Crystal  Symmetry  Method  Volume [Å³/atom]
Al4Te3Se3  Cm  vdW-DF-C09  29.6
ordered Sr0.2Ca0.8Ag  P4/mmm  PBEsol  25.0